DFT results

Compound; Symmetry; System; Theory; Remark; Result
amorphous TiO₂ film surface with an areal OH density of 4.1/nm²; -; "reaction O-[C3H9Si]* + Ru(EtCp)2 → O-Ru(EtCp)* + [C3H9Si]EtCp (Ru(EtCp)2 = bis(ethylcyclopentadienyl)ruthenium) at a full inhibitor layer of (dimethylamino)trimethylsilane (bound by SiMe3(NMe2) + H* → SiC3H9* + C2H7N; 3.4 per nm²), 1.46 nm² slab cell, gas phase at 10 Pa"; transition-state theory on r2SCAN+rVV10; "not checked against measurements; one patch of a glass that a learned potential made; with estimated vibrations"; "Arrhenius activation energy for desorption of the gaseous product at 250 °C 0.97 eV; log10 A (s⁻¹) for desorption of the gaseous product at 250 °C 18.1; common logarithm of k_des in s⁻¹ for the volatile product at 250 °C 8.8"
reaction Ti(CH3CH(CH3)O)(CH3C(CH3)O)* → Ti(CH3CH(CH3)O)* + CH3C(CH3)O* on Si/Ti-terminated C54-TiSi2(131) (axes a < b < c); -; -; rev-vdW-DF2; this method puts whole depositions too far uphill; reaction energy with each species adsorbed separately 1.02 eV
the reaction Ti(CH3CH(CH3)O)4(NH2)* → Ti(CH3CH(CH3)OH)(CH3CH(CH3)O)3(NH)* on N/Ti-terminated TiN(100); -; -; r2SCAN+rVV10//rev-vdW-DF2; the same calculation in rev-vdW-DF2 missed its lab check; forward activation barrier from the adsorbed reactant 1.66 eV
MoP; P6̄m2; Ru diffusion by exchange with a vacancy, substitutional on the P site, paired with V_P; PBEsol on r2SCAN geometries; "not checked against measurements; an upper bound; a lower path may be missing; activation energies built on it missed their lab check"; "migration barrier within the (001) plane 2.05 eV; Em (3D), upper bound 3.47 eV; highest saddle-point energy for solute jumps, relative to the most stable solute–vacancy pair 1.46 eV"